Task: estimate the r²SCAN result for Sc5Au2Sb (I4/mcm).
Answer: occupation n_3d per Sc atom 1.9, barycentre of the filled part of the Sc 3d band referenced to the Fermi energy -1.61 eV, occupation n_5d per Au atom 9.5, barycentre of the filled part of the Au 5d band referenced to the Fermi energy -5.32 eV, occupation n_5s per Sb atom 1.6 and barycentre of the filled part of the Sb 5s band referenced to the Fermi energy -10.03 eV

Q: What does r²SCAN give for La3Ge2Si2 (C2/m)?
A: The occupation n_5d per La atom is 2.2, the barycentre of the filled part of the La 5d band referenced to the Fermi energy is -2.23 eV, the occupation n_4f per La atom is 0.2, the barycentre of the filled part of the La 4f band referenced to the Fermi energy is -1.48 eV, the occupation n_4s per Ge atom is 1.3 and the barycentre of the filled part of the Ge 4s band referenced to the Fermi energy is -8.28 eV.

Q: What does r²SCAN give for HgZrTeO6 (P-31c)?
A: The occupation n_5d per Hg atom is 9.9, the occupied Hg 5d band centre relative to the VBM is -4.45 eV, the occupation n_4d per Zr atom is 1.7, the occupied Zr 4d band centre relative to the VBM is -3.21 eV, the occupation n_5s per Te atom is 0.7 and the occupied Te 5s band centre relative to the VBM is -9.30 eV.

Q: What does r²SCAN+U give for Cl<sub>10</sub>Cs<sub>3</sub>Np<sub>2</sub>O (#12)?
A: The occupation n_5p per Cs atom is 6.0, the occupied Cs 5p band centre relative to the VBM is -6.20 eV, the occupation n_6d per Np atom is 1.6, the occupied Np 6d band centre relative to the VBM is -2.50 eV, the occupation n_5f per Np atom is 3.7 and the occupied Np 5f band centre relative to the VBM is -1.01 eV.

Q: What does r²SCAN+U give for Ba<sub>3</sub>O<sub>7</sub>Pu<sub>2</sub> (#12)?
A: The occupation n_5p per Ba atom is 5.9, the occupied Ba 5p band centre relative to the VBM is -12.43 eV, the occupation n_6d per Pu atom is 1.5, the occupied Pu 6d band centre relative to the VBM is -3.64 eV, the occupation n_5f per Pu atom is 4.9 and the occupied Pu 5f band centre relative to the VBM is -1.16 eV.

Task: estimate the r²SCAN+U result for Ba<sub>2</sub>Cu<sub>3</sub>O<sub>6</sub>Sc (#123).
Answer: occupation n_2p per O atom 5.2 and occupied O 2p band centre relative to the VBM -2.84 eV

Task: estimate the r²SCAN+rVV10 result for Zr2GeSiTe2 (P-4m2).
Answer: occupation n_5s per Te atom 1.7, barycentre of the filled part of the Te 5s band referenced to the Fermi energy -11.58 eV, occupation n_5p per Te atom 4.4 and barycentre of the filled part of the Te 5p band referenced to the Fermi energy -3.18 eV

Q: What does r²SCAN+rVV10 give for C<sub>5</sub>H<sub>6</sub>N<sub>2</sub>O<sub>2</sub> (#72)?
A: The occupation n_2p per C atom is 2.5, the occupied C 2p band centre relative to the VBM is -5.45 eV, the occupation n_1s per H atom is 0.6, the occupied H 1s band centre relative to the VBM is -5.72 eV, the occupation n_2p per O atom is 4.7 and the occupied O 2p band centre relative to the VBM is -2.94 eV.

Q: What does r²SCAN+U give for MnAlIrO6 (P-31c)?
A: The occupation n_3d per Mn atom is 4.8, the barycentre of the filled part of the Mn 3d band referenced to the Fermi energy is -4.67 eV, the occupation n_3p per Al atom is 0.6, the barycentre of the filled part of the Al 3p band referenced to the Fermi energy is -5.55 eV, the occupation n_5d per Ir atom is 6.3 and the barycentre of the filled part of the Ir 5d band referenced to the Fermi energy is -4.57 eV.

Task: estimate the r²SCAN result for Al<sub>4</sub>MnPt<sub>3</sub>Y<sub>2</sub> (#115).
Answer: occupation n_4d per Y atom 2.0, barycentre of the filled part of the Y 4d band referenced to the Fermi energy -2.46 eV, occupation n_3d per Mn atom 5.6, barycentre of the filled part of the Mn 3d band referenced to the Fermi energy -3.06 eV, occupation n_5d per Pt atom 9.0 and barycentre of the filled part of the Pt 5d band referenced to the Fermi energy -3.99 eV

Task: estimate the r²SCAN+rVV10 result for ClCsORb<sub>2</sub> (#38).
Answer: occupation n_3p per Cl atom 5.8 and occupied Cl 3p band centre relative to the VBM -4.58 eV

Task: estimate the r²SCAN result for AsCrPd (#189).
Answer: occupation n_3d per Cr atom 5.0, barycentre of the filled part of the Cr 3d band referenced to the Fermi energy -2.19 eV, occupation n_4d per Pd atom 9.3, barycentre of the filled part of the Pd 4d band referenced to the Fermi energy -3.11 eV, occupation n_4s per As atom 1.6 and barycentre of the filled part of the As 4s band referenced to the Fermi energy -12.10 eV